compound, space group, case, theory, remark, result
epsilon-W₂C, -, -, DFT (PBE), -, DOS near E_F (about ±0.4 eV) 0.562 states/eV per atom
beta-Ge₃N₄, -, "neutral vacancy on the N sublattice (V(N)) (site 1 of 2), 28-atom cell, N-rich", DFT-LDA, doubtful: it includes the strain energy of another functional's geometry, E_f 3.17 eV
Mg₃ZnO₄, #166, "neutral vacancy on the Zn sublattice (V(Zn)), 32-atom cell", PBEsol0, -, calculated widest band gap in the vicinity of the Fermi level 4.748 eV; calculated electronic gap between occupied and empty levels 0.000 eV; net spin magnetisation per cell 2 Bohr magnetons; largest atomic spin magnetic moment 0.251 Bohr magnetons
YInGa₂Al₂N₆, #1, -, rev-vdW-DF2, -, ΔE_f -1.01 eV per atom